When monoclinic Y2W2O7 [No. 12] is calculated with r2SCAN+U, the vib. free energy (50 K) is 63 meV/atom, the vib. free energy (100 K) is 62 meV/atom, the vib. free energy (200 K) is 52 meV/atom, the vib. free energy (298 K) is 34 meV/atom, the vib. free energy (600 K) is -56 meV/atom and the vib. free energy (1000 K) is -231 meV/atom.
When orthorhombic Ca2SnS4 [No. 65] is calculated with r2SCAN+rVV10, the vib. free energy (50 K) is 38 meV/atom, the vib. free energy (100 K) is 35 meV/atom, the vib. free energy (200 K) is 20 meV/atom, the vib. free energy (298 K) is -5 meV/atom, the vib. free energy (600 K) is -124 meV/atom and the vib. free energy (1000 K) is -341 meV/atom.
When cubic PbZr3O4F6 [No. 225] is calculated with r²SCAN, the vib. free energy (50 K) is 58 meV/atom, the vib. free energy (100 K) is 57 meV/atom, the vib. free energy (200 K) is 47 meV/atom, the vib. free energy (298 K) is 29 meV/atom, the vib. free energy (600 K) is -64 meV/atom and the vib. free energy (1000 K) is -243 meV/atom.
We ran r²SCAN on Ti6CN2 [P42/mnm] and found that its vib. free energy (50 K) is 67 meV/atom, its vib. free energy (100 K) is 67 meV/atom, its vib. free energy (200 K) is 60 meV/atom, its vib. free energy (298 K) is 46 meV/atom, its vib. free energy (600 K) is -34 meV/atom and its vib. free energy (1000 K) is -195 meV/atom.
We ran r²SCAN on ScIn2S4 [Imma] and found that its vib. free energy (50 K) is 32 meV/atom, its vib. free energy (100 K) is 28 meV/atom, its vib. free energy (200 K) is 10 meV/atom, its vib. free energy (298 K) is -20 meV/atom, its vib. free energy (600 K) is -153 meV/atom and its vib. free energy (1000 K) is -388 meV/atom.
We ran r²SCAN on tetragonal GaZrSbO6 [No. 102] and found that its vib. free energy (50 K) is 71 meV/atom, its vib. free energy (100 K) is 70 meV/atom, its vib. free energy (200 K) is 62 meV/atom, its vib. free energy (298 K) is 48 meV/atom, its vib. free energy (600 K) is -31 meV/atom and its vib. free energy (1000 K) is -192 meV/atom.
When monoclinic CuInSeS [No. 9] is calculated with r²SCAN, the vib. free energy (50 K) is 29 meV/atom, the vib. free energy (100 K) is 24 meV/atom, the vib. free energy (200 K) is 2 meV/atom, the vib. free energy (298 K) is -30 meV/atom, the vib. free energy (600 K) is -173 meV/atom and the vib. free energy (1000 K) is -423 meV/atom.
When monoclinic Sr4LaO(BO3)3 [No. 8] is calculated with r²SCAN, the vib. free energy (50 K) is 79 meV/atom, the vib. free energy (100 K) is 77 meV/atom, the vib. free energy (200 K) is 66 meV/atom, the vib. free energy (298 K) is 47 meV/atom, the vib. free energy (600 K) is -44 meV/atom and the vib. free energy (1000 K) is -217 meV/atom.
When L10 TiGa is calculated with r²SCAN, the vib. free energy (50 K) is 36 meV/atom, the vib. free energy (100 K) is 34 meV/atom, the vib. free energy (200 K) is 19 meV/atom, the vib. free energy (298 K) is -6 meV/atom, the vib. free energy (600 K) is -126 meV/atom and the vib. free energy (1000 K) is -343 meV/atom.
When monoclinic Cs2PuO2Cl4 [No. 12] is calculated with r2SCAN+rVV10, the vib. free energy (50 K) is 33 meV/atom, the vib. free energy (100 K) is 26 meV/atom, the vib. free energy (200 K) is -1 meV/atom, the vib. free energy (298 K) is -37 meV/atom, the vib. free energy (600 K) is -192 meV/atom and the vib. free energy (1000 K) is -455 meV/atom.
We ran r2SCAN+rVV10 on monoclinic LaGaTe2 [No. 11] and found that its vib. free energy (50 K) is 17 meV/atom, its vib. free energy (100 K) is 10 meV/atom, its vib. free energy (200 K) is -20 meV/atom, its vib. free energy (298 K) is -62 meV/atom, its vib. free energy (600 K) is -235 meV/atom and its vib. free energy (1000 K) is -523 meV/atom.
We ran r²SCAN on Nd(OH)3 [P63/m] and found that its vib. free energy (50 K) is 160 meV/atom, its vib. free energy (100 K) is 158 meV/atom, its vib. free energy (200 K) is 151 meV/atom, its vib. free energy (298 K) is 138 meV/atom, its vib. free energy (600 K) is 66 meV/atom and its vib. free energy (1000 K) is -76 meV/atom.
We ran r²SCAN on hexagonal InAl11O17 [No. 194] and found that its vib. free energy (50 K) is 89 meV/atom, its vib. free energy (100 K) is 88 meV/atom, its vib. free energy (200 K) is 82 meV/atom, its vib. free energy (298 K) is 72 meV/atom, its vib. free energy (600 K) is 7 meV/atom and its vib. free energy (1000 K) is -130 meV/atom.
When PrNiIn [P-62m] is calculated with r²SCAN, the vib. free energy (50 K) is 19 meV/atom, the vib. free energy (100 K) is 13 meV/atom, the vib. free energy (200 K) is -15 meV/atom, the vib. free energy (298 K) is -54 meV/atom, the vib. free energy (600 K) is -218 meV/atom and the vib. free energy (1000 K) is -497 meV/atom.
When Zn3Ta2O8 [C2/c] is calculated with r²SCAN, the vib. free energy (50 K) is 66 meV/atom, the vib. free energy (100 K) is 64 meV/atom, the vib. free energy (200 K) is 53 meV/atom, the vib. free energy (298 K) is 36 meV/atom, the vib. free energy (600 K) is -55 meV/atom and the vib. free energy (1000 K) is -231 meV/atom.
When tetragonal Al2GeS [No. 122] is calculated with r²SCAN, the vib. free energy (50 K) is 45 meV/atom, the vib. free energy (100 K) is 43 meV/atom, the vib. free energy (200 K) is 30 meV/atom, the vib. free energy (298 K) is 8 meV/atom, the vib. free energy (600 K) is -101 meV/atom and the vib. free energy (1000 K) is -303 meV/atom.